Calculated properties

cubic CuPd in Pm-3m, cleavage on the (111) plane, cut between atomic planes 0.86 Å apart, with Cu outermost on one side and Pd on the other by DFT-r2SCAN => density of broken bonds 78.0 per nm², longitudinal elastic stiffness along the plane's normal 299 GPa